Computed values

With SevenNet-0 (machine-learned potential), we obtain for Pd_Ta in Ta2Si (I4/mcm) (1 in 16) an energy of substitution of 0.5 eV. Calculations on the (001) surface of Ti3Al (Pmmn) (10.1 Å film) with DFT-PBEsol yield a surface energy of 2.2 J/m2. With DFT-r2SCAN, we obtain for V_Sn⁰ in SnGe3Si2N8 (R-3m) (56-atom cell) an average nearest-neighbor outward relaxation at the defect site of 0.004 Å and a largest atomic shift in the host crystal of 0.151 Å. With PET-MAD-S 1.6 (machine-learned potential), we obtain for the (010) surface of Y5ZrSb6 (C2/m) (19.3 Å film) a surface energy of 1.1 J/m2. With optB88-vdW, we obtain for Co_Cu (site 3 of 3) in Pt6Cu5Al (C2/m) (1 in 15) a density of states within about 0.4 eV of the Fermi energy of 0.632 states/eV per atom, an electron spin polarization in an energy window around EF of -14.34 %, a total magnetic moment per cell of 2.562 μB and a maximum local spin moment of 1.799 μB. With DFT-HSE06, we obtain for a neutral Sr-on-Pb antisite in SrYPb6 (Fm-3m) (32-atom cell) a density of states within about 0.4 eV of the Fermi energy of 0.399 states/eV per atom. With DFT-r2SCAN, we obtain for the (010) surface of CsPbAs (R3m) (15.3 Å film) a surface energy of 0.3 J/m2. With DFT-PBEsol, we obtain for YIrPtSi2 (P4/nmm) a C33 of 268.7 GPa, a C44 of 80.41 GPa, a ν_VRH of 0.312, a polycrystalline longitudinal elastic wave velocity vl of 5.227 km s⁻¹, a polycrystalline transverse sound velocity of 2.733 km s⁻¹ and a θD from the mean sound velocity of 357.2 K. Calculations on FeIrMnAl (F-43m) with DFT-r2SCAN yield a net magnetic moment μ of 1.7 μB/atom. With HISS, we obtain for the (101) surface of Zr4AlAs (P4/mcc) (4.2 Å film) a calculated VBM–CBM gap of 0.0 eV. With MACE-MPA-0 (machine-learned potential), we obtain for NbTa5W3 (Imm2) a bulk modulus B of 252 GPa. Calculations on YbNi2As2 (Fmmm) with DFT-r2SCAN yield an a of 5.662 Å, a unit cell dimension b of 5.664 Å, a c-axis lattice parameter of 9.908 Å, a D_calc of 9.203 g/cm³, a mean NN distance of 2.488 Å and an average distance between As and its 5 nearest neighbours of 2.378 Å. With mBEEF, we obtain for Cd_Cu in Y4RuCu2Zn (R-3m) (1 in 8) a density of states within about 0.4 eV of the Fermi energy of 0.632 states/eV per atom. With DFT-PBEsol, we obtain for the (11-20) surface of Ir2Co5 (R-3m) (6.5 Å film) a mean NN distance of 2.381 Å, a slab thickness d between the centres of the outermost atoms of 5.089 Å and a closest atom–atom distance of 2.311 Å. Calculations on Au_Si in Cr3Si-type Mo3Si (1 in 8) with DFT-PBEsol yield an energy of substitution of 1.9 eV. With DFT-HSE06, we obtain for the (001) surface of MnB (Cmcm) (13.2 Å film) a net magnetic moment μ of 1.3 μB/atom.